Relaxed structures from a DFT study of a Ga vacancy near the interface of pseudomorphic Al0.25Ga0.75N on GaN(0001)

They can include metastable forms and reference structures, such as a clean host or a free molecule. Learned potentials proposed many of the starting structures, and made any amorphous part.

A periodic cell (Al40Ga279N320, net moment 3 μB), relaxed in HSE06:
639
Lattice="12.7344 11.0283 0 -12.7344 11.0283 0 0 0 25.7721" pbc="T T T"
N -0.003 1.838 0.719
N -4.78 4.593 0.714
N -1.594 4.594 0.714
N 1.581 4.598 0.708
N 4.784 4.598 0.708
N -6.368 7.351 0.669
N -3.185 7.354 0.713
N -0.003 7.354 0.669
N 3.182 7.356 0.716
N 6.368 7.354 0.669
N -11.143 10.104 0.715
N -7.961 10.104 0.715
N -4.774 10.107 0.714
N -1.595 10.109 0.713
N 1.593 10.109 0.713
N 4.772 10.109 0.713
N 7.96 10.109 0.713
N 11.139 10.107 0.714
N -9.552 12.854 0.67
N -6.366 12.866 0.719
N -3.184 12.866 0.67
N -0.001 12.869 0.713
N 3.182 12.867 0.668
N 6.366 12.869 0.713
N 9.549 12.866 0.67
N -4.775 15.622 0.714
N -1.59 15.622 0.714
N 1.589 15.622 0.713
N 4.776 15.622 0.713
N -3.185 18.382 0.713
N -0.002 18.379 0.669
N 3.182 18.381 0.713
Ga -3.187 3.67 1.338
Ga -0.003 3.676 1.349
Ga 3.182 3.67 1.317
Ga -4.781 6.435 1.337
Ga -1.589 6.436 1.337
Ga 1.584 6.436 1.336
Ga 4.78 6.436 1.336
Ga -6.367 9.182 1.338
Ga -0.001 9.186 1.337
Ga 6.366 9.186 1.337
Ga -11.141 11.946 1.339
Ga -7.963 11.946 1.339
Ga -4.769 11.948 1.339
Ga 11.134 11.948 1.339
Ga -1.597 11.95 1.337
Ga 1.596 11.951 1.337
Ga 4.769 11.951 1.337
Ga 7.962 11.95 1.337
Ga -6.367 14.705 1.349
Ga -3.183 14.698 1.338
Ga 3.182 14.699 1.337
Ga -4.781 17.464 1.337
Ga -1.588 17.463 1.337
Ga 1.586 17.464 1.337
Ga 4.779 17.464 1.336
Ga -0.003 20.211 1.338
Ga -9.552 9.188 1.351
Ga -3.184 9.189 1.35
Ga 3.182 9.192 1.351
Ga 9.549 9.19 1.35
Ga 0 14.704 1.35
Ga 6.365 14.704 1.35
N -3.185 3.674 3.295
N -0.002 3.676 3.301
N 3.182 3.674 3.283
N -4.778 6.434 3.294
N -1.591 6.434 3.294
N 1.588 6.435 3.293
N 4.776 6.435 3.293
N -9.552 9.189 3.303
N -6.368 9.187 3.295
N -3.184 9.19 3.302
N -0.001 9.188 3.294
N 3.182 9.191 3.303
N 6.366 9.188 3.294
N 9.549 9.19 3.302
N -11.143 11.947 3.295
N -7.961 11.947 3.295
N -4.774 11.947 3.296
N -1.594 11.948 3.294
N 1.593 11.949 3.294
N 4.772 11.949 3.294
N 7.959 11.948 3.295
N 11.138 11.947 3.296
N -6.368 14.704 3.301
N -3.184 14.702 3.295
N -0.001 14.704 3.302
N 3.182 14.702 3.294
N 6.366 14.704 3.302
N -4.778 17.462 3.294
N -1.591 17.462 3.294
N 1.589 17.462 3.294
N 4.776 17.462 3.294
N -0.002 20.216 3.295
Ga -0.002 1.837 3.93
Ga -4.776 4.596 3.931
Ga -1.594 4.596 3.931
Ga 1.593 4.594 3.926
Ga 4.771 4.594 3.926
Ga -6.368 7.352 3.935
Ga -3.185 7.351 3.931
Ga -0.001 7.352 3.934
Ga 3.182 7.351 3.93
Ga 6.366 7.352 3.934
Ga -11.145 10.109 3.931
Ga -7.959 10.109 3.931
Ga -4.777 10.109 3.932
Ga -1.592 10.11 3.931
Ga 1.59 10.11 3.931
Ga 4.775 10.11 3.931
Ga 7.957 10.11 3.931
Ga 11.142 10.109 3.932
Ga -9.552 12.868 3.93
Ga -6.368 12.865 3.93
Ga -3.184 12.866 3.935
Ga -0.001 12.865 3.931
Ga 3.182 12.867 3.934
Ga 6.366 12.865 3.931
Ga 9.549 12.866 3.935
Ga -4.776 15.624 3.931
Ga -1.594 15.624 3.931
Ga 1.592 15.624 3.931
Ga 4.773 15.624 3.931
Ga -3.185 18.379 3.931
Ga -0.001 18.38 3.935
Ga 3.182 18.379 3.931
N -0.002 1.838 5.887
N -4.776 4.595 5.888
N -1.594 4.595 5.887
N 1.591 4.595 5.884
N 4.773 4.595 5.884
N -6.368 7.352 5.889
N -3.185 7.352 5.888
N -0.001 7.352 5.889
N 3.182 7.352 5.886
N 6.366 7.352 5.889
N -11.144 10.109 5.888
N -7.96 10.109 5.888
N -4.777 10.109 5.888
N -1.593 10.11 5.888
N 1.59 10.11 5.888
N 4.775 10.11 5.888
N 7.957 10.11 5.888
N 11.142 10.109 5.888
N -9.552 12.867 5.886
N -6.368 12.866 5.887
N -3.184 12.866 5.89
N -0.001 12.866 5.888
N 3.182 12.866 5.889
N 6.366 12.866 5.888
N 9.549 12.866 5.89
N -4.776 15.624 5.887
N -1.593 15.624 5.888
N 1.591 15.624 5.888
N 4.774 15.624 5.888
N -3.185 18.38 5.888
N -0.001 18.38 5.889
N 3.182 18.38 5.888
Ga -3.185 3.677 6.524
Ga -0.001 3.676 6.522
Ga 3.182 3.677 6.522
Ga -4.776 6.433 6.524
Ga -1.593 6.433 6.523
Ga 1.591 6.432 6.522
Ga 4.774 6.432 6.522
Ga -9.552 9.19 6.524
Ga -6.368 9.191 6.524
Ga -3.185 9.19 6.524
Ga -0.001 9.191 6.524
Ga 3.182 9.19 6.523
Ga 6.366 9.191 6.524
Ga 9.549 9.19 6.524
Ga -11.144 11.947 6.522
Ga -7.96 11.947 6.522
Ga -4.777 11.947 6.524
Ga -1.592 11.947 6.524
Ga 1.59 11.947 6.524
Ga 4.774 11.947 6.524
Ga 7.957 11.947 6.524
Ga 11.142 11.947 6.524
Ga -6.369 14.705 6.522
Ga -3.185 14.705 6.524
Ga -0.001 14.704 6.524
Ga 3.182 14.705 6.524
Ga 6.366 14.704 6.524
Ga -4.776 17.461 6.523
Ga -1.593 17.461 6.524
Ga 1.591 17.461 6.524
Ga 4.774 17.461 6.524
Ga -0.001 20.219 6.524
N -3.185 3.677 8.479
N -0.001 3.676 8.48
N 3.182 3.677 8.478
N -4.776 6.433 8.479
N -1.593 6.433 8.479
N 1.591 6.433 8.478
N 4.774 6.433 8.478
N -9.552 9.19 8.482
N -6.368 9.191 8.479
N -3.185 9.19 8.482
N -0.001 9.191 8.479
N 3.182 9.191 8.481
N 6.366 9.191 8.479
N 9.549 9.19 8.482
N -11.144 11.947 8.478
N -7.96 11.947 8.478
N -4.777 11.947 8.479
N -1.593 11.947 8.479
N 1.59 11.948 8.479
N 4.774 11.948 8.479
N 7.957 11.947 8.479
N 11.141 11.947 8.479
N -6.368 14.705 8.48
N -3.185 14.705 8.479
N -0.001 14.705 8.482
N 3.182 14.705 8.48
N 6.366 14.705 8.482
N -4.776 17.462 8.479
N -1.593 17.461 8.479
N 1.591 17.461 8.48
N 4.774 17.461 8.48
N -0.001 20.219 8.479
Ga -0.001 1.837 9.115
Ga -4.776 4.596 9.116
Ga -1.594 4.596 9.115
Ga 1.592 4.596 9.115
Ga 4.773 4.596 9.115
Ga -6.368 7.352 9.114
Ga -3.185 7.351 9.116
Ga -0.001 7.352 9.113
Ga 3.182 7.351 9.115
Ga 6.366 7.352 9.113
Ga -11.145 10.11 9.115
Ga -7.959 10.11 9.116
Ga -4.778 10.11 9.116
Ga -1.592 10.11 9.116
Ga 1.59 10.11 9.116
Ga 4.775 10.11 9.116
Ga 7.957 10.11 9.116
Ga 11.142 10.11 9.116
Ga -9.552 12.867 9.112
Ga -6.368 12.865 9.115
Ga -3.185 12.867 9.113
Ga -0.001 12.865 9.116
Ga 3.182 12.867 9.114
Ga 6.366 12.865 9.116
Ga 9.549 12.867 9.113
Ga -4.775 15.624 9.115
Ga -1.594 15.624 9.116
Ga 1.592 15.624 9.117
Ga 4.773 15.624 9.117
Ga -3.185 18.379 9.116
Ga -0.001 18.381 9.114
Ga 3.182 18.379 9.116
N -0.001 1.836 11.072
N -4.774 4.597 11.073
N -1.596 4.597 11.072
N 1.593 4.597 11.072
N 4.772 4.597 11.072
N -3.185 7.35 11.073
N -6.368 7.352 11.068
N -0.001 7.353 11.067
N 3.182 7.35 11.072
N 6.366 7.353 11.067
N -11.146 10.111 11.072
N -7.958 10.111 11.072
N -4.779 10.111 11.073
N -1.591 10.111 11.073
N 1.588 10.111 11.072
N 4.777 10.111 11.072
N 7.955 10.111 11.073
N 11.144 10.111 11.073
N -9.552 12.867 11.066
N -6.368 12.864 11.072
N -3.184 12.867 11.067
N -0.001 12.864 11.073
N 3.182 12.867 11.068
N 6.366 12.864 11.073
N 9.549 12.867 11.067
N -4.774 15.625 11.072
N -1.595 15.625 11.073
N 1.593 15.625 11.073
N 4.772 15.625 11.073
N -3.185 18.378 11.073
N -0.001 18.381 11.068
N 3.182 18.378 11.073
Ga -3.185 3.674 11.71
Ga -0.002 3.676 11.698
Ga 3.182 3.674 11.709
Ga -4.779 6.435 11.711
Ga -1.591 6.435 11.71
Ga 1.588 6.435 11.709
Ga 4.776 6.435 11.709
Ga -9.552 9.191 11.699
Ga -6.368 9.188 11.711
Ga -3.185 9.191 11.7
Ga -0.001 9.189 11.71
Ga 3.182 9.191 11.698
Ga 6.366 9.189 11.71
Ga 9.55 9.191 11.7
Ga -11.142 11.949 11.71
Ga -7.962 11.949 11.71
Ga -4.774 11.948 11.71
Ga -1.595 11.949 11.711
Ga 1.593 11.949 11.711
Ga 4.772 11.949 11.711
Ga 7.96 11.949 11.711
Ga 11.139 11.948 11.71
Ga -6.368 14.705 11.698
Ga -3.184 14.702 11.71
Ga -0.001 14.705 11.7
Ga 3.182 14.703 11.711
Ga 6.366 14.705 11.7
Ga -4.778 17.463 11.71
Ga -1.591 17.463 11.711
Ga 1.589 17.463 11.712
Ga 4.776 17.463 11.712
Ga -0.001 20.217 11.711
N -0.002 3.677 13.646
N -9.552 9.191 13.647
N -3.185 9.191 13.648
N 3.182 9.192 13.646
N 9.549 9.191 13.648
N -6.368 14.705 13.646
N -0.001 14.705 13.648
N 6.366 14.705 13.648
N -3.185 3.642 13.671
N 3.182 3.642 13.67
N -4.807 6.451 13.672
N -1.563 6.451 13.67
N 1.56 6.452 13.67
N 4.805 6.452 13.67
N -6.368 9.156 13.671
N -0.001 9.157 13.671
N 6.366 9.157 13.671
N -11.114 11.965 13.67
N -7.99 11.965 13.67
N -4.745 11.965 13.67
N -1.623 11.965 13.671
N 1.621 11.966 13.671
N 4.744 11.966 13.671
N 7.987 11.965 13.671
N 11.11 11.965 13.67
N -3.184 14.67 13.671
N 3.182 14.671 13.672
N -4.806 17.48 13.67
N -1.563 17.479 13.672
N 1.561 17.48 13.672
N 4.804 17.48 13.672
N -0.002 20.184 13.671
Ga -0.002 1.84 14.284
Ga -4.778 4.595 14.288
Ga -1.592 4.595 14.286
Ga 1.588 4.595 14.284
Ga 4.777 4.595 14.284
Al -6.368 7.353 14.275
Ga -3.185 7.355 14.288
Al -0.002 7.353 14.272
Ga 3.182 7.356 14.284
Al 6.367 7.353 14.272
Ga -11.142 10.108 14.287
Ga -7.962 10.108 14.287
Ga -4.775 10.109 14.288
Ga -1.594 10.109 14.288
Ga 1.592 10.109 14.287
Ga 4.773 10.11 14.287
Ga 7.959 10.109 14.288
Ga 11.139 10.109 14.288
Al -9.552 12.867 14.271
Ga -6.367 12.868 14.284
Al -3.184 12.867 14.274
Ga -0.001 12.869 14.288
Al 3.182 12.867 14.274
Ga 6.366 12.869 14.288
Al 9.549 12.867 14.274
Ga -4.777 15.623 14.286
Ga -1.591 15.623 14.288
Ga 1.589 15.624 14.289
Ga 4.776 15.624 14.289
Ga -3.185 18.383 14.288
Al -0.001 18.381 14.275
Ga 3.182 18.383 14.289
N -0.003 1.873 16.239
N -4.807 4.578 16.245
N -1.564 4.579 16.242
N 1.559 4.579 16.241
N 4.805 4.579 16.241
N -6.368 7.353 16.17
N -3.184 7.387 16.245
N -0.003 7.354 16.167
N 3.182 7.391 16.239
N 6.367 7.354 16.167
N -11.114 10.092 16.243
N -7.99 10.092 16.243
N -4.746 10.092 16.245
N -1.623 10.093 16.245
N 1.621 10.093 16.244
N 4.744 10.093 16.244
N 7.988 10.093 16.245
N 11.111 10.092 16.245
N -9.552 12.867 16.167
N -6.366 12.901 16.239
N -3.184 12.867 16.169
N -0.001 12.903 16.245
N 3.182 12.868 16.169
N 6.366 12.903 16.245
N 9.549 12.867 16.169
N -4.805 15.607 16.242
N -1.562 15.607 16.245
N 1.561 15.607 16.245
N 4.804 15.607 16.245
N -3.185 18.416 16.245
N -0.001 18.381 16.17
N 3.182 18.417 16.246
Ga -3.185 3.668 16.848
Al -0.004 3.675 16.838
Ga 3.182 3.67 16.838
Ga -4.784 6.438 16.848
Ga -1.585 6.437 16.849
Ga 1.584 6.441 16.841
Ga 4.781 6.441 16.841
Al -9.552 9.193 16.846
Ga -6.368 9.183 16.849
Al -3.184 9.19 16.844
Ga -0.001 9.183 16.848
Al 3.182 9.193 16.842
Ga 6.366 9.183 16.848
Al 9.549 9.191 16.844
Ga -11.139 11.952 16.842
Ga -7.965 11.952 16.842
Ga -4.768 11.952 16.848
Ga -1.6 11.952 16.848
Ga 1.598 11.953 16.848
Ga 4.767 11.953 16.848
Ga 7.964 11.952 16.848
Ga 11.133 11.952 16.848
Al -6.366 14.703 16.838
Ga -3.184 14.697 16.848
Al -0.001 14.706 16.844
Ga 3.182 14.697 16.848
Al 6.366 14.706 16.844
Ga -4.784 17.466 16.848
Ga -1.586 17.466 16.848
Ga 1.584 17.467 16.849
Ga 4.781 17.467 16.849
Ga -0.001 20.211 16.849
N -0.003 3.672 18.728
N -9.552 9.196 18.739
N -3.183 9.19 18.737
N 3.182 9.194 18.735
N 9.548 9.19 18.737
N -6.366 14.701 18.728
N 0 14.706 18.736
N 6.365 14.706 18.736
N -3.186 3.639 18.805
N 3.182 3.645 18.802
N -4.808 6.453 18.806
N -1.558 6.45 18.807
N 1.561 6.457 18.795
N 4.804 6.457 18.795
N -6.369 9.155 18.806
N 0 9.153 18.805
N 6.365 9.153 18.805
N -11.115 11.97 18.797
N -7.989 11.97 18.797
N -4.742 11.965 18.805
N -1.624 11.966 18.805
N 1.623 11.968 18.805
N 4.741 11.968 18.805
N 7.989 11.966 18.805
N 11.107 11.965 18.805
N -3.184 14.667 18.805
N 3.182 14.669 18.805
N -4.811 17.478 18.807
N -1.561 17.481 18.806
N 1.559 17.483 18.806
N 4.806 17.483 18.806
N -0.001 20.183 18.806
Ga -0.003 1.846 19.408
Ga -4.784 4.592 19.409
Ga -1.584 4.588 19.41
Ga 1.59 4.589 19.392
Ga 4.774 4.589 19.39
Al -6.368 7.354 19.409
Ga -3.183 7.359 19.41
Al 0.002 7.351 19.408
Ga 3.182 7.362 19.403
Al 6.363 7.351 19.408
Ga -11.137 10.112 19.413
Ga -7.967 10.112 19.413
Ga -4.769 10.105 19.409
Ga -1.599 10.106 19.409
Ga 1.597 10.107 19.408
Ga 4.768 10.107 19.408
Ga 7.964 10.106 19.409
Ga 11.133 10.105 19.409
Al -9.552 12.877 19.39
Ga -6.367 12.874 19.408
Al -3.183 12.866 19.408
Ga 0 12.876 19.409
Al 3.182 12.868 19.408
Ga 6.365 12.876 19.409
Al 9.548 12.866 19.408
Ga -4.785 15.617 19.41
Ga -1.586 15.62 19.409
Ga 1.584 15.622 19.409
Ga 4.78 15.622 19.409
Ga -3.187 18.387 19.41
Al -0.001 18.382 19.409
Ga 3.182 18.393 19.41
N 1.373 4.681 21.305
N 4.993 4.681 21.305
N -6.367 7.35 21.299
N -0.005 7.364 21.299
N 6.37 7.364 21.299
N -9.552 12.694 21.253
N -3.18 12.865 21.299
N 3.182 12.869 21.298
N 9.545 12.865 21.299
N -0.003 18.378 21.299
N -0.014 1.867 21.369
N -4.815 4.577 21.367
N -1.578 4.573 21.37
N -3.183 7.388 21.369
N 3.182 7.403 21.365
N -11.12 10.087 21.372
N -7.984 10.087 21.372
N -4.74 10.086 21.368
N -1.626 10.093 21.368
N 1.622 10.096 21.368
N 4.742 10.096 21.368
N 7.99 10.093 21.367
N 11.105 10.086 21.368
N -6.355 12.895 21.369
N 0 12.906 21.368
N 6.364 12.906 21.368
N -4.791 15.601 21.37
N -1.555 15.605 21.367
N 1.56 15.607 21.368
N 4.805 15.607 21.368
N -3.186 18.416 21.369
N 3.182 18.421 21.369
Al -0.036 3.649 21.991
Ga -3.198 3.665 21.973
Ga -4.783 6.437 21.971
Ga -1.583 6.435 21.971
Ga 1.594 6.467 21.986
Ga 4.771 6.468 21.986
Al -9.552 9.196 21.973
Ga -6.364 9.178 21.972
Al -3.182 9.188 21.973
Ga -0.003 9.19 21.973
Al 3.182 9.202 21.973
Ga 6.367 9.19 21.973
Al 9.546 9.188 21.973
Ga -4.759 11.944 21.973
Ga 11.123 11.944 21.973
Ga -11.158 11.957 21.991
Ga -7.946 11.957 21.991
Ga -1.597 11.952 21.972
Ga 1.599 11.956 21.971
Ga 4.766 11.956 21.971
Ga 7.962 11.952 21.972
Al -6.333 14.677 21.992
Ga -3.171 14.693 21.973
Al 0.003 14.706 21.973
Ga 3.182 14.698 21.971
Al 6.362 14.706 21.973
Ga -4.786 17.463 21.971
Ga -1.586 17.465 21.971
Ga 1.584 17.468 21.971
Ga 4.781 17.468 21.971
Ga -0.006 20.206 21.972
N -3.19 3.635 23.93
N -0.013 3.669 23.874
N -4.81 6.451 23.929
N -1.558 6.452 23.929
N 1.555 6.464 23.932
N 4.809 6.464 23.932
N -6.364 9.147 23.93
N -9.552 9.19 23.868
N -3.183 9.189 23.867
N -0.002 9.154 23.93
N 3.182 9.193 23.867
N 6.366 9.154 23.93
N 9.547 9.189 23.867
N -11.119 11.958 23.937
N -7.985 11.958 23.937
N -4.739 11.965 23.931
N -1.625 11.967 23.929
N 1.625 11.969 23.929
N 4.739 11.969 23.929
N 7.99 11.967 23.929
N 11.104 11.965 23.931
N -6.356 14.697 23.874
N -3.18 14.663 23.93
N 0.001 14.705 23.866
N 3.182 14.665 23.929
N 6.364 14.705 23.866
N -4.811 17.48 23.929
N -1.56 17.48 23.929
N 1.556 17.481 23.929
N 4.809 17.481 23.929
N -0.005 20.175 23.93
N 3.182 3.636 24.099
Ga -0.005 1.839 24.542
Ga -4.784 4.592 24.533
Ga -1.597 4.593 24.535
Ga 1.569 4.602 24.511
Ga 4.795 4.603 24.511
Al -6.367 7.35 24.541
Ga -3.185 7.356 24.531
Al -0.005 7.357 24.542
Ga 3.182 7.362 24.539
Al 6.37 7.357 24.542
Ga -11.143 10.098 24.534
Ga -7.961 10.098 24.534
Ga -4.77 10.104 24.533
Ga -1.597 10.108 24.532
Ga 1.595 10.109 24.532
Ga 4.77 10.109 24.532
Ga 7.962 10.108 24.532
Ga 11.135 10.104 24.533
Al -9.552 12.837 24.532
Ga -6.364 12.867 24.542
Al -3.182 12.865 24.542
Ga 0 12.872 24.532
Al 3.182 12.868 24.541
Ga 6.365 12.872 24.532
Al 9.547 12.865 24.542
Ga -4.773 15.622 24.535
Ga -1.586 15.62 24.533
Ga 1.587 15.621 24.531
Ga 4.778 15.621 24.531
Ga -3.185 18.385 24.531
Al -0.003 18.378 24.541
Ga 3.182 18.385 24.531
